DFT results

SiHMe2(OMe), 235 °C by B3LYP-D3(BJ) saddle energies with OrbMol vibrations in transition-state theory and a hole-coating simulation => log10 of the exposure that coats the hole, in Pa·s 10.6, log10 of the slower surface's coated share -2.83